Simulation summary

According to transition-state theory on optB88-vdW//r2SCAN+rVV10 (no better than guessing on published processes), the initial uptake of HfCl4 after the inhibitor diethyl disulfide (100 Pa; a layer with a one-molecule gap in each cell wherever it stays) on clean W(110) vs. amorphous SiO2 with 4.1 OH/nm² (precursor pressure of 10 Pa) (remark: r2SCAN+rVV10 missed its lab check on sticking probabilities; first steps on ideal surfaces, not a film's selectivity; one patch of a glass that a learned potential made; the slab has a lower form; this approach missed its lab check on selectivity; uptake on W(110) is rough) has a log10 of the ratio of the uptake rate on W(110) to that on SiO2 at 150 °C of 0.0, a log10 of the ratio of the uptake rate on W(110) to that on SiO2 at 250 °C of 0.0 and a log10 of the ratio of the uptake rate on W(110) to that on SiO2 at 350 °C of -0.7.